First-principles data

## Ni2MnSnO6 (space group R3, No. 146)
r²SCAN+U results
magnetization: 0.34 T

## MnRh4AuGa2 (space group P4/mmm)
r2SCAN meta-GGA results
magnetization: 0.56 T
spin polarization of the density of states at the Fermi level: -46 %